Q: What does r2SCAN+rVV10 with HSE06 band edges give for Fm-3m ThSe(100) on Pmmm KAuO2(010) (remark: this method failed a lab check: a barrier's change between two metals on one substrate)?
A: The Schottky barrier to the conduction band is 1.29 eV and the Schottky barrier to the valence band is 1.61 eV.

Task: estimate the r2SCAN+rVV10 result for cubic antiperovskite Ca3PN(100) grown on tetragonal Rb2HgO2(001).
Answer: W_sep 0.61 J m⁻², shortest film–substrate distance 2.29 Å and interface dipole 2.26 eV